HSE gives Si on Zr's site next to interstitial O in monoclinic ZrO2 (P21/c) (charge +1, spin 1/2, about C1 symmetry, nucleus: O with 1 Si at 1.78 Å and 2 Zr at 2.10 to 2.22 Å, 2.3 Å from the atom with the most spin) a Fermi contact hyperfine coupling a_iso of ¹⁷O of -14.3 MHz, an anisotropic ¹⁷O hyperfine coupling constant b (A∥ = a + 2b) of -13.0 MHz, an oxygen-17 quadrupole coupling constant (QCC) of -3.14 MHz, an electric field gradient asymmetry parameter of 0.14, a net unpaired spin inside the atomic Voronoi polyhedron of 0.074 electrons and a spin-up minus spin-down s occupation in the atom's PAW sphere of 0.002 electrons. HSE gives a vacancy of O next to interstitial H in ZrSiO4 (I41/amd) (charge 0, spin 1/2, about Cs symmetry, nucleus: O with 1 Si at 1.62 Å and 2 Zr at 2.12 to 2.25 Å, 4.42 Å from the atom with the most spin, mean of 2 alike) (remark: this charge is never the stable one) a Fermi contact hyperfine coupling a_iso of ¹⁷O of -15.8 MHz, an anisotropic ¹⁷O hyperfine coupling constant b (A∥ = a + 2b) of -1.74 MHz, a net unpaired spin inside the atomic Voronoi polyhedron of 0.011 electrons, a spin-up minus spin-down s occupation in the atom's PAW sphere of 0.002 electrons and a PAW-sphere p spin population of the atom of 0.007 electrons. DD-PBE0 on HSE06 geometries gives La on Hf's site next to Ti on Hf's site in HfZrO4 (Pc) (polar orthorhombic phase, Hf and Zr in alternate (001) planes, charge 0, spin 1/2, about C1 symmetry, nucleus: O with 2 Hf at 2.05 to 2.13 Å and 1 Zr at 2.18 Å, 2.68 Å from the atom with the most spin) (remark: a lower, rearranged state exists) a Fermi contact hyperfine coupling a_iso of ¹⁷O of -6.51 MHz, an anisotropic ¹⁷O hyperfine coupling constant b (A∥ = a + 2b) of -7.02 MHz, an oxygen-17 quadrupole coupling constant (QCC) of 0.99 MHz and a net unpaired spin inside the atomic Voronoi polyhedron of 0.040 electrons. r2SCAN on HSE06 geometries predicts that C on Al's site next to Mg on Al's site in α-Al2O3 (R-3c) (charge +1, spin 1/2, about C1 symmetry, nucleus: O with 4 Al at 1.87 to 2.02 Å, 2.49 Å from the atom with the most spin) (remark: in a test radical the isotropic part was over 25% off the all-electron value) has a Fermi contact hyperfine coupling a_iso of ¹⁷O of -23.3 MHz and an anisotropic ¹⁷O hyperfine coupling constant b (A∥ = a + 2b) of -22.2 MHz. PBEsol on HSE06 geometries predicts that Te on O's site in monoclinic HfO2 (P21/c) (charge -1, spin 1/2, on the O site with 3 Hf at a mean 2.08 Å, about C1 symmetry, nucleus: O with 4 Hf at 2.10 to 2.27 Å, 2.1 Å from the atom with the most spin) has a Fermi contact hyperfine coupling a_iso of ¹⁷O of 2.33 MHz, an anisotropic ¹⁷O hyperfine coupling constant b (A∥ = a + 2b) of -5.90 MHz, an oxygen-17 quadrupole coupling constant (QCC) of -0.44 MHz and a net unpaired spin inside the atomic Voronoi polyhedron of 0.071 electrons. r2SCAN on HSE06 geometries predicts that the fluorine–silicon complex (F_{O}–Si_{Ge}) in alpha-quartz germanium oxide (charge 0, spin 1/2, about C1 symmetry, nucleus: O with 1 Si at 1.62 Å and 1 Ge at 1.75 Å, 3.49 Å from the atom with the most spin) (remark: this charge is never the stable one; in a test radical the isotropic part was over 25% off the all-electron value) has a Fermi contact hyperfine coupling a_iso of ¹⁷O of -8.26 MHz and an anisotropic ¹⁷O hyperfine coupling constant b (A∥ = a + 2b) of -0.60 MHz. HSE gives a silicon substitutional on yttrium in cubic yttrium(III) oxide (charge +2, spin 1/2, on the Y site with 6 O at a mean 2.28 Å, about C1 symmetry, nucleus: O with 4 Y at 2.21 to 2.37 Å, 2.67 Å from the atom with the most spin) a Fermi contact hyperfine coupling a_iso of ¹⁷O of -17.0 MHz, an anisotropic ¹⁷O hyperfine coupling constant b (A∥ = a + 2b) of -14.6 MHz, an oxygen-17 quadrupole coupling constant (QCC) of -1.15 MHz, an electric field gradient asymmetry parameter of 0.85, a net unpaired spin inside the atomic Voronoi polyhedron of 0.084 electrons and a spin-up minus spin-down s occupation in the atom's PAW sphere of 0.003 electrons. HSE predicts that a technetium substitutional on silicon in α-quartz silicon dioxide (P3221, no. 154) (charge +1, spin 1, about C2 symmetry, nucleus: O with 2 Si at 1.60 to 1.62 Å, 3.53 Å from the atom with the most spin, mean of 2 alike) has a Fermi contact hyperfine coupling a_iso of ¹⁷O of -0.59 MHz, an anisotropic ¹⁷O hyperfine coupling constant b (A∥ = a + 2b) of -0.32 MHz, an oxygen-17 quadrupole coupling constant (QCC) of -5.28 MHz, an electric field gradient asymmetry parameter of 0.29, a net unpaired spin inside the atomic Voronoi polyhedron of 0.001 electrons and a PAW-sphere p spin population of the atom of 0.001 electrons. r2SCAN on HSE06 geometries predicts that a nickel substitutional on hafnium in zircon-type hafnium orthosilicate (charge -2, spin 1, about C2v symmetry, nucleus: O with 1 Si at 1.61 Å, 1 Ni at 2.07 Å and 1 Hf at 2.18 Å, 2.07 Å from the atom with the most spin, mean of 2 alike) (remark: in a test radical the isotropic part was over 25% off the all-electron value) has a Fermi contact hyperfine coupling a_iso of ¹⁷O of -25.4 MHz and an anisotropic ¹⁷O hyperfine coupling constant b (A∥ = a + 2b) of -3.64 MHz. HSE gives the iron–sulfur complex (Fe_{Ga}–S_{O}) in β-gallia (charge +2, spin 5/2, on the O site with 3 Ga at a mean 1.91 Å and the Ga site with 6 O at a mean 2.00 Å, about C1 symmetry, nucleus: O with 2 Ga at 1.84 to 1.96 Å and 1 Fe at 1.94 Å, 1.94 Å from the atom with the most spin) a Fermi contact hyperfine coupling a_iso of ¹⁷O of -14.0 MHz, an anisotropic ¹⁷O hyperfine coupling constant b (A∥ = a + 2b) of -2.48 MHz, an oxygen-17 quadrupole coupling constant (QCC) of 4.54 MHz, an electric field gradient asymmetry parameter of 0.70, a net unpaired spin inside the atomic Voronoi polyhedron of 0.145 electrons and a spin-up minus spin-down s occupation in the atom's PAW sphere of 0.009 electrons. DD-PBE0 on HSE06 geometries gives a tellurium substitutional on oxygen in wurtzite zinc(II) oxide (charge +1, spin 1/2, about C1 symmetry, nucleus: O with 4 Zn at 1.95 to 2.01 Å, 3.18 Å from the atom with the most spin) a Fermi contact hyperfine coupling a_iso of ¹⁷O of -27.4 MHz, an anisotropic ¹⁷O hyperfine coupling constant b (A∥ = a + 2b) of -14.2 MHz, an oxygen-17 quadrupole coupling constant (QCC) of -1.34 MHz and a net unpaired spin inside the atomic Voronoi polyhedron of 0.088 electrons. DD-PBE0 on HSE06 geometries predicts that the nitrogen–antimony complex (N_{O}–Sb_{Sn}) in cassiterite (stannic oxide) (charge +1, spin 1/2, about Cs symmetry, nucleus: O with 3 Sn at 2.06 to 2.08 Å, 2.94 Å from the atom with the most spin, mean of 2 alike) has a Fermi contact hyperfine coupling a_iso of ¹⁷O of -1.75 MHz, an anisotropic ¹⁷O hyperfine coupling constant b (A∥ = a + 2b) of -2.43 MHz, an oxygen-17 quadrupole coupling constant (QCC) of 6.56 MHz and a net unpaired spin inside the atomic Voronoi polyhedron of 0.012 electrons. HSE predicts that a cadmium substitutional on titanium in antiferrodistortive strontium titanium oxide (charge -1, spin 1/2, about C1 symmetry, nucleus: O with 2 Ti at 1.89 to 2.06 Å and 2 Sr at 2.72 to 2.74 Å, 2.69 Å from the atom with the most spin) (remark: this charge is never the stable one; some of the distortion may be the host's own) has a Fermi contact hyperfine coupling a_iso of ¹⁷O of -8.64 MHz, an anisotropic ¹⁷O hyperfine coupling constant b (A∥ = a + 2b) of -8.11 MHz, a net unpaired spin inside the atomic Voronoi polyhedron of 0.048 electrons, a spin-up minus spin-down s occupation in the atom's PAW sphere of 0.001 electrons and a PAW-sphere p spin population of the atom of 0.043 electrons. HSE gives the boron–hydrogen complex (B_{Mg}–H_{i}) in B1 magnesia (charge +1, spin 1/2, about Cs symmetry, nucleus: O with 1 H at 1.15 Å and 5 Mg at 2.12 to 2.14 Å, 2.62 Å from the atom with the most spin) (remark: this charge is never the stable one) a Fermi contact hyperfine coupling a_iso of ¹⁷O of -137 MHz, an anisotropic ¹⁷O hyperfine coupling constant b (A∥ = a + 2b) of -26.4 MHz, an oxygen-17 quadrupole coupling constant (QCC) of -4.86 MHz, an electric field gradient asymmetry parameter of 0.04, a net unpaired spin inside the atomic Voronoi polyhedron of 0.160 electrons and a spin-up minus spin-down s occupation in the atom's PAW sphere of 0.016 electrons. DD-PBE0 on HSE06 geometries predicts that Sc on Ti's site in anatase TiO2 (I41/amd) (charge 0, spin 1/2, about C2v symmetry, nucleus: O with 2 Ti at 2.09 Å and 1 Sc at 2.24 Å, with the most spin) (remark: a lower, rearranged state exists) has a Fermi contact hyperfine coupling a_iso of ¹⁷O of -41.4 MHz, an anisotropic ¹⁷O hyperfine coupling constant b (A∥ = a + 2b) of -124 MHz, an oxygen-17 quadrupole coupling constant (QCC) of -13.8 MHz and a net unpaired spin inside the atomic Voronoi polyhedron of 0.844 electrons. HSE predicts that the oxygen–oxygen complex (O_{N}–O_{N}) in h-boron nitride (at the measured lattice, charge -1, spin 1/2, about C1 symmetry, nucleus: O with 2 B at 1.40 to 1.41 Å, part of the defect, 1.41 Å from the atom with the most spin) has a Fermi contact hyperfine coupling a_iso of ¹⁷O of -12.8 MHz, an anisotropic ¹⁷O hyperfine coupling constant b (A∥ = a + 2b) of -14.5 MHz, an oxygen-17 quadrupole coupling constant (QCC) of 6.32 MHz, an electric field gradient asymmetry parameter of 0.40, a net unpaired spin inside the atomic Voronoi polyhedron of 0.077 electrons and a spin-up minus spin-down s occupation in the atom's PAW sphere of 0.002 electrons.